Si: the Si(001) surface with 1 Ge and 3 O added, and 1 Si removed, structure e16e6d by PBEsol → energy relative to the starting structure -4.47 eV